zinc-blende GaAs (F-43m), interstitial Ti, charge +2, spin 1, about C3v symmetry, nucleus: As with 4 Ga at 2.49 to 2.56 Å and 1 Ti at 2.80 Å, 2.8 Å from the atom with the most spin, mean of 3 alike by DD-PBE0 on HSE06 geometries => ⁷⁵As nuclear quadrupole coupling constant 32.3 MHz, Voronoi spin population of the atom 0.022 electrons